{"compound": "amorphous Al2O3 between TaN(001) electrodes", "system": "Al atom (bonded to 5 O at 1.82 to 2.05 Å; 3.1 Å into the amorphous Al2O3 from the electrode's outer plane) in a stack", "method": "PBEsol ΔSCF on r²SCAN geometries", "remark": "atoms' shifts narrowly missed their lab check; one small model of the interface; the stack has a lower, rebuilt form; a final state screened by an electron from the metal, up to 1 eV under the poorly screened one; the oxide's binding energies are probably too high", "Al 2p XPS peak position in binding energy (EF = 0, calibrated to one measured peak) [eV]": 76.32}
{"compound": "Al2O3 (amorphous) between the (110) faces of two molybdenum electrodes", "system": "Al atom (bonded to 6 O at 1.85 to 2.09 Å; 3.0 Å into the amorphous Al2O3 from the electrode's outer plane) in a stack", "method": "LAK ΔSCF on r²SCAN geometries", "remark": "atoms' shifts narrowly missed their lab check; one small model of the interface; the stack has a lower, rebuilt form; the oxide's binding energies are probably too high", "Al 2p XPS peak position in binding energy (EF = 0, calibrated to one measured peak) [eV]": 75.04}
{"compound": "monoclinic HfO2(001) sandwiched between Ti3AlC(001) electrodes", "system": "Al atom (bonded to 1 O at 1.86 Å and 7 Ti at 2.79 to 3.07 Å; bonded to the added O; in the electrode's outer plane) at interstitial O (1.9 Å into the monoclinic HfO2(001) from the electrode's outer plane) in a stack", "method": "PBEsol ΔSCF on r²SCAN geometries", "remark": "atoms' shifts narrowly missed their lab check; one small model of the interface; the stack's own moments are left out", "Al 2p XPS peak position in binding energy (EF = 0, calibrated to one measured peak) [eV]": 73.13}